Computed values

Crystal  Space group  Method  Result
CsBiZr2O6  P4/mmm  GGA-PBE  density ρ 5.50 g/cm3; formation energy with respect to competing phases 86 meV per atom; E$_{coh}$ per atom 5.93 eV/atom
rhombohedral Ba$_3$Si$_2$O$_4$Te$_3$  R3m  G₀W₀@r²SCAN  calculated G0W0 band gap to which the spectrum is shifted 3.67 eV; calculated G₀W₀ gap 3.67 eV